Calculated properties

| crystal | symmetry | system | method | remark | γ<sub>surf</sub> [J/m²] |
|---|---|---|---|---|---|
| 4H-ZnS | P63mc | (11-20) surface, 7.6 Å film | DFT-LDA | doubtful: it includes the strain energy of another functional's geometry | 0.6 |
| (1 1 0)-oriented orthorhombic PdNiSi<sub>2</sub> surface | Pmm2 | film 11.4 angstroms in thickness | DFT-LDA | doubtful: it includes the strain energy of another functional's geometry | 1.1 |